Calculated properties

Pd<sub>2</sub>Ta<sub>5</sub>Mo<sub>2</sub>N<sub>6</sub> (P6<sub>3</sub>/mmc) by r²SCAN+rVV10 -> mass density 13.37 g/cm^3, decomposition energy ΔE<sub>d</sub> (compound minus competing phases) 33 meV/atom, cohesive energy (E<sub>coh</sub>) 7.12 eV/atom, electronic density of states at the Fermi level N(E<sub>F</sub>) 0.19 per eV per atom
BaYThSnNS (P4/nmm) by r²SCAN+rVV10 -> heat of formation -1.7 eV/atom
SmTc<sub>2</sub>Ge<sub>2</sub> (I4/mmm) by r2SCAN (remark: 4f moments left out) -> net spin moment 0.5 μB per atom
ZnBe<sub>2</sub>S<sub>3</sub> (Cmc2<sub>1</sub>) by r2SCAN -> V/N 16 A^3/atom
Mg7Hg24RhSe32 (P-43m) by r²SCAN+rVV10 -> heat of formation -0.5 eV/atom
Nb<sub>4</sub>O (I4/mmm), (112) slab by r2SCAN -> surface energy 2.3 J/m^2
ZnGa2S4 (I-42m) by r2SCAN -> calculated minimum direct band gap 2.48 eV
Lu<sub>2</sub>Sc<sub>2</sub>Si<sub>2</sub>C (I4/mmm) by r2SCAN -> heat of formation -0.8 eV/atom
Ba<sub>2</sub>(PO<sub>4</sub>)I (Pbcm) by r²SCAN+rVV10 -> heat of formation -3.0 eV/atom
MnCo4Ni5 (Cmmm) by r2SCAN -> net spin moment 1.5 μB per atom
Ta<sub>6</sub>CN<sub>2</sub> (P312) by PBEsol -> V/N 13 A^3/atom
Sc2BiO (P4/nmm) by r2SCAN -> V/N 19 A^3/atom